Simulation summary

monoclinic HfO2, copper–tin complex (Cu_i–Sn_Hf), charge +3, atom: O with 1 Cu at 1.83 Å, 2 Hf at 2.18 to 2.20 Å and 1 Sn at 2.29 Å, 1.8 Å from the defect by r2SCAN ΔSCF (remark: such values missed their lab check; less sure, as charge may have moved towards the hole) -> core-level O 1s binding-energy shift (relative to the same site in the perfect crystal) 1.40 eV, core-level O 1s binding-energy shift (relative to the mean over O's sites in the perfect crystal) 1.16 eV, final-state (screening) part of the O 1s shift (relative to the same site in the perfect crystal) -0.62 eV
gaseous CuCl(NCMe)⁻, doublet, rearranged, anion of: (acetonitrile)chlorocopper by ωB97X-D3(BJ) -> zero-point energy 1.252 eV, lowest harmonic wavenumber 70 cm-1, highest harmonic wavenumber 3114 cm-1
freestanding (111)-oriented Hf0.5Zr0.5O2 thin film 5 cation layers thick, cut from the ferroelectric orthorhombic Pca2_1 phase, polar axis c, Hf and Zr in alternate planes, with 1 × (O replaced by N on the positive face and H⁺ added on the negative face) per 45 Å² cell by r2SCAN+rVV10 (remark: not checked against measurements) -> change from the bulk in the spacing between cation layers 1 and 2 (counted from the polarization's positive face) -1.0 %, change from the bulk in the spacing between cation layers 2 and 3 (counted from the polarization's positive face) 0.1 %, change from the bulk in the spacing between cation layers 3 and 4 (counted from the polarization's positive face) 0.2 %
Pt2Si (I4/mmm), unsupported 1.32-nm-thick nanosheet with (101) faces, made, 12-atomic-layer slab, both surfaces Pt-terminated, unrelaxed spacing of 0.82 Å to the subsurface Si layer, T = 300 K, transport along [010] by PBEsol + non-self-consistent spin-orbit coupling on rescaled r2SCAN geometries (remark: not checked against measurements) -> ballistic conductance per width 6.43 G₀/nm, ballistic conductance per cross-sectional area 0.380 ×10¹⁵ S/m², ratio to the bulk's ballistic conductance per area 0.791, ratio to the bulk's conductivity (at the same constant relaxation time) 0.590
hexagonal MoTe2, titanium interstitial defect by G0W0 from r2SCAN + r2SCAN+rVV10 relaxation energies (remark: a lower state may be missing; less sure for a partly filled d or f shell; a charge may not be stable; not converged with the cell's size; not checked against measurements) -> transition level above valence band (0/-1) 0.92 eV, transition level above valence band (-1/-2) 1.08 eV
gas-phase protolysis Cu(acac)2 + (CH3)2NNH2 → Cu(CH3N(CH3)NH)(acac) + Hacac, Hacac: acetylacetone (enol), acac: acetylacetonate by transition-state theory with Eckart tunneling on PW6B95-D3(BJ)//ωB97X-D3(BJ) (remark: the same calculation in ωB97M-V missed its lab check on rates) -> log10 of the rate constant in cm³ molecule⁻¹ s⁻¹ (100 °C, high-pressure limit) -21.9, log10 of the rate constant in cm³ molecule⁻¹ s⁻¹ (200 °C, high-pressure limit) -20.4, log10 of the rate constant in cm³ molecule⁻¹ s⁻¹ (300 °C, high-pressure limit) -19.5, log10 of the rate constant in cm³ molecule⁻¹ s⁻¹ (400 °C, high-pressure limit) -18.8
β-Si3N4(10-10) with 4.5 NH2 and 4.5 NH per nm², band of the symmetric N-H stretch of hydrogen-bonded NH2 bonded to Si (6 modes per cell) at the reacting site before the step N-H* + HfCl4 → N-HfCl3* + HCl, 1.3 nm² cell by DFT-PBEsol (remark: such values missed their lab check in r2SCAN+rVV10) -> harmonic wavenumber (intensity-weighted mean) 3260 cm-1
interstitial H near the interface of SiO2 on Si0.75Ge0.25(110) strained to Si, 0.2 Å into the Si0.75Ge0.25 from interface 1, bonded to 1 Si at charge +1, bonded to 1 Si at charge -1 by HISS (remark: one site in one model; its rebonding leaves an atom further out short of a bond; its depth differs with its charge; the same calculation in HSE06 missed its lab check) -> transition level above valence band of Si0.75Ge0.25 (+1/-1) 0.88 eV